crystal, system, theory, Wiberg index for W bonding to the phenolic O of the ligand, min. Wiberg BO for W–O(oxo), highest W–oxo Wiberg bond order, W–OH Wiberg bond index
[WO₃(C₆H₅O)(OH)]²⁻(aq), "distorted trigonal bipyramidal, singlet, ligand bound by 1 phenolic O; ligand, in any protonation state: phenolate", ωB97M-V/SMD//B3LYP-D4 with no outer waters, 0.34, 1.40, 1.43, 0.64